SrSc4O6 (Cmcm) was studied in r2SCAN, where its heat of formation equals -3.4 eV atom⁻¹.
Within r2SCAN, ScPdZn (Cmcm) is found to have a heat of formation of -0.7 eV atom⁻¹.